Calculated properties

InAu2BiSb2 (R3m) | revPBE | calculated band gap: 0.00 eV